Calculated properties

With r2SCAN+U, we obtain for tetragonal Sr2CoGeO6 (I4/mmm) (remark: the magnetic order is undecided) a largest atomic moment of 2.53 μB, a magnetisation of 0.31 T, a size of the spin polarisation at Fermi level of 59 % and a lead of parallel spins over the best other order of 0.0 meV per magnetic atom.
Calculations on monoclinic potassium tungsten oxide (K3WO5) (C2/c) with r2SCAN+U yield a largest atomic moment of 0.93 μB, a magnetisation of 0.07 T and a lead of parallel spins over the best other order of 1 meV per magnetic atom.
Calculations on cubic intermetallic Co4Ga3Sn (Im-3m) with r2SCAN+rVV10 (remark: the magnetic order is undecided) yield a largest atomic moment of 0.76 μB, a magnetisation of 0.30 T, a size of the spin polarisation at Fermi level of 20 % and a lead of parallel spins over the best other order of 0.0 meV per magnetic atom.
Calculations on tetragonal potassium vanadium sulfide (KV10S4) (P4/mmm) with r²SCAN yield a largest atomic moment of 0.98 μB, a magnetisation of 0.00 T, a size of the spin polarisation at Fermi level of 0.00 % and a lead of parallel spins over the best other order of -14 meV per magnetic atom.
Calculations on Tc3Co (Pmmn) with r²SCAN yield a largest atomic moment of 1.05 μB, a magnetisation of 0.00 T, a size of the spin polarisation at Fermi level of 0.00 % and a lead of parallel spins over the best other order of -7 meV per magnetic atom.
Calculations on tetragonal intermetallic VW8In (I4/mmm) with r²SCAN yield a largest atomic moment of 1.41 μB, a magnetisation of 0.00 T, a size of the spin polarisation at Fermi level of 0.00 % and a lead of parallel spins over the best other order of -8 meV per magnetic atom.
With r2SCAN+U, we obtain for TlLuCoTeO7 (Imma) a largest atomic moment of 2.62 μB, a magnetisation of 0.00 T and a lead of parallel spins over the best other order of -10.2 meV per magnetic atom.
With r²SCAN, we obtain for triclinic gadolinium titanium oxide (Gd7Ti5O20) (P1) (remark: the magnetic order is undecided) a largest atomic moment of 6.87 μB, a magnetisation of 0.16 T and a lead of parallel spins over the best other order of -3 meV per magnetic atom.
Calculations on monoclinic intermetallic FeCo4Pt4 (C2/m) with r²SCAN yield a largest atomic moment of 3.23 μB, a magnetisation of 1.19 T, a size of the spin polarisation at Fermi level of 46 % and a lead of parallel spins over the best other order of 26 meV per magnetic atom.
Experimentally, Ba2NiF6 (tetragonal, I4/mmm) has an ordered moment of 1.9 μB (for Ni, 4.2 K). With r2SCAN+U+rVV10, we obtain for trigonal barium nickel fluoride (Ba2NiF6) (P-3m1) (remark: the magnetic order is undecided) a largest atomic moment of 1.74 μB, a magnetisation of 0.00 T and a lead of parallel spins over the best other order of 0.0 meV per magnetic atom.
Calculations on rhombohedral Co2TcO4(OH)3 (R-3) with r2SCAN+U+rVV10 (remark: the magnetic order is undecided) yield a largest atomic moment of 2.60 μB, a magnetisation of 0.24 T and a lead of parallel spins over the best other order of -12 meV per magnetic atom.
Calculations on monoclinic chromium carbide (Cr6C5) (C2/m) with r²SCAN yield a largest atomic moment of 1.52 μB, a magnetisation of 0.00 T, a size of the spin polarisation at Fermi level of 0.00 % and a lead of parallel spins over the best other order of -44 meV per magnetic atom.
Calculations on MnZn6In16PbSn8Sb32 (P-42m) with r2SCAN+rVV10 (remark: the magnetic order is undecided) yield a largest atomic moment of 4.21 μB, a magnetisation of 0.03 T, a size of the spin polarisation at Fermi level of 28 % and a lead of parallel spins over the best other order of -1 meV per magnetic atom.
With r2SCAN+U, we obtain for triclinic Ba15BiCu8W8O48 (P1) (remark: the magnetic order is undecided) a largest atomic moment of 0.68 μB.
Calculations on cubic SrLaMnAlO6 (F-43m) with GGA-PBEsol yield a largest atomic moment of 2.28 μB, a magnetisation of 0.00 T and a lead of parallel spins over the best other order of -32 meV per magnetic atom.
Calculations on BaNiO2 (P3121) with r2SCAN+U yield a largest atomic moment of 1.59 μB, a magnetisation of 0.35 T and a lead of parallel spins over the best other order of 3 meV per magnetic atom.
Calculations on hexagonal tantalum vanadium silicide (TaVSi) (P-62m) with r²SCAN yield a largest atomic moment of 1.16 μB, a magnetisation of 0.33 T, a size of the spin polarisation at Fermi level of 24 % and a lead of parallel spins over the best other order of 76.2 meV per magnetic atom.
With r²SCAN, we obtain for Ba2Cu3O6 (P4212) (remark: the magnetic order is undecided) a largest atomic moment of 0.55 μB, a magnetisation of 0.07 T and a lead of parallel spins over the best other order of 0.0 meV per magnetic atom.
Calculations on monoclinic cobalt palladium telluride (CoPd5Te4) (C2) with r²SCAN yield a largest atomic moment of 1.46 μB, a magnetisation of 0.00 T, a size of the spin polarisation at Fermi level of 0.00 % and a lead of parallel spins over the best other order of -4.2 meV per magnetic atom.
With r2SCAN+U, we obtain for rhombohedral Y16Ni15PoO56 (R-3m) (remark: the magnetic order is undecided) a largest atomic moment of 0.64 μB, a magnetisation of 0.02 T and a size of the spin polarisation at Fermi level of 100 %.
With r²SCAN, we obtain for Gd8Ta7ReO32 (C2) (remark: the magnetic order is undecided) a largest atomic moment of 6.88 μB, a magnetisation of 0.04 T and a lead of parallel spins over the best other order of -2 meV per magnetic atom.
With r²SCAN, we obtain for Ti3Pd2Te (I4/mmm) (remark: the magnetic order is undecided) a largest atomic moment of 0.88 μB, a magnetisation of 0.13 T, a size of the spin polarisation at Fermi level of 18 % and a lead of parallel spins over the best other order of -12 meV per magnetic atom.
Calculations on monoclinic tungsten rhenium oxide (WReO6) (C2) with r²SCAN yield a largest atomic moment of 0.30 μB, a magnetisation of 0.00 T and a lead of parallel spins over the best other order of -5 meV per magnetic atom.
With r2SCAN+rVV10, we obtain for orthorhombic tantalum molybdenum sulfide (Ta3MoS8) (Ama2) (remark: the magnetic order is undecided) a largest atomic moment of 0.29 μB, a magnetisation of 0.00 T, a size of the spin polarisation at Fermi level of 0.00 % and a lead of parallel spins over the best other order of -1 meV per magnetic atom.